First-principles data

Formula & Symmetry & System & Theory & Surface energy [J/m2] \\
\hline
CoCu(11-20) & P-6m2 & 7.4 Å slab & SevenNet-l3i5 (machine-learned potential) & 1.89 \\